DFT results

BaSr3O4 [P63/mmc] by r²SCAN (remark: doubtful: two programs disagree under PBEsol) → formation energy referenced to the P63/mmc phases of BaO and SrO 33.83 meV per atom
BaSrO2 [Pmma] by HSE06 (remark: doubtful: it includes the strain energy of another functional's geometry) → formation energy referenced to the P63/mmc phases of BaO and SrO 38.84 meV per atom
Ba2SrO3 [Cmcm] by mBEEF → formation energy referenced to the P63/mmc phases of BaO and SrO 13.57 meV per atom